DFT results

Within DFT-LDA, LaAu2Pt3 (Cmmm) is found to have a V/N of 18.9 Å3/atom.